Compound  Symmetry  Case  Functional  Result
cubic BAs  F-43m, cubic  B-site Si  r2SCAN  nearest-neighbor Si-As distance (charge state +1) 2.24 Å; Si off-site displacement, q = +1 0.02 Å
α-As2Te3  -  Te-site Si, Wyckoff position 4i, 3-fold coordinated by As, average bond length 2.82 Å  HSE06  nearest-neighbor Si-As distance (charge state 0) 2.42 Å; Si off-site displacement, q = 0 1.00 Å; nearest-neighbor Si-As distance (charge state -2) 2.42 Å; Si off-site displacement, q = -2 0.20 Å
ordered In0.75Al0.25As  P-43m, cubic  In-site Si, chemically ordered alloy  HSE06  nearest-neighbor Si-As distance (charge state +1) 2.40 Å; Si off-site displacement, q = +1 0.01 Å